crystal, symmetry, case, lab value, method, result
W2RuCo2Si4 (tungsten ruthenium cobalt silicide), P3m1, -, -, hybrid DFT (HSE06), formation energy per atom -0.15 eV per atom
Ta4Ni3 intermetallic, P6/mmm, -, -, DFT (r2SCAN), cell volume per atom 14.6 Å3/atom
In4NPSb2, R3m, -3% biaxial strain in the (0001) plane, -, DFT (LDA), average DOS within approximately ±0.2 eV of the Fermi level 0.209 states/eV per atom; energy difference ΔE with respect to the unstrained lattice 15.49 meV atom⁻¹; average in-plane stress (σ_xx + σ_yy)/2 (tensile > 0) -3.125 GPa
caesium hexafluoroplatinate(IV), P-3m1, -, -, rev-vdW-DF2, cell volume per atom 19.0 Å3/atom
Fe4TiSi3 (iron titanium silicide), P4/mmm, "biaxial ε_∥ = -2%, (001) plane", -, MACE-MPA-0 (machine-learned potential), cell volume per atom 10.6 Å3/atom
chalcopyrite magnesium silicon diphosphide, -, [110] axis strained uniaxially by -1.5%, -, DFT (r2SCAN), electron effective mass 0.34 m₀
diyttrium trisulfide, Fddd, with the lattice vectors of Sc2S3, "unstrained Y2S3 (P21/m): refractive index = 2.61 (at 589 nm, only one index listed)", DFT (r2SCAN), strong-absorption onset (α = 10 μm⁻¹) 2.392 eV; reflectivity R(λ = 589 nm) 27.01 %; refractive index n (λ = 589 nm) 3.163; extinction coefficient at 589 nm 0.041; refractive index n (λ = 193 nm) 2.482; extinction coefficient at 193 nm 1.396
TiPtPb, F-43m, -, -, vdW-DF3-opt2, cell volume per atom 20.7 Å3/atom
PdO2F, C2221, "biaxial ε_∥ = -3%, (010) plane", -, DFT (PBEsol), cell volume per atom 10.9 Å3/atom
silicon monotelluride, Cmc21, [001] axis strained uniaxially by +1.5%, -, TASK, harmonic mean of the directional hole effective masses 0.677 m₀
double perovskite Cs2CuSbCl6, -, -, "Cs2CuSbCl6 (double perovskite, Fm-3m): optical gap = 1.5 eV (film, 298 K, direct, UV-Vis Tauc plot)", DFT (r2SCAN), theoretical E_g 0.87 eV
V2CrMn intermetallic, Fm-3m, -, -, SOGGA11, bulk modulus K 199 GPa